According to PET-OMat-S (machine-learned potential), ZrHfAsP [R3m] has an arithmetic mean of the Voigt and Reuss shear moduli of 74.09 GPa, a Hill-averaged Young's modulus of 186.7 GPa, a C11 of 206.9 GPa, a C12 of 66.12 GPa, a C13 of 105.1 GPa and a C33 of 204.9 GPa.
At the PET-MAD-S 1.6 (machine-learned potential) level, HfLaSbO6 [P312] shows an arithmetic mean of the Voigt and Reuss shear moduli of 55.61 GPa, a Hill-averaged Young's modulus of 146.5 GPa, a C11 of 257.0 GPa, a C12 of 129.4 GPa, a C13 of 90.43 GPa and a C33 of 142.9 GPa.
At the PET-OMAD-S (machine-learned potential) level, CuAl2-type NiTa2 shows an arithmetic mean of the Voigt and Reuss shear moduli of 70.21 GPa, a Hill-averaged Young's modulus of 188.7 GPa, a C11 of 307.0 GPa, a C12 of 156.7 GPa, a C13 of 143.0 GPa and a C33 of 309.6 GPa.
At the PET-OMat-S (machine-learned potential) level, ZnNi2Au [I-4m2] shows an arithmetic mean of the Voigt and Reuss shear moduli of 44.12 GPa, a Hill-averaged Young's modulus of 120.9 GPa, a C11 of 189.5 GPa, a C12 of 140.1 GPa, a C13 of 136.2 GPa and a C33 of 187.3 GPa.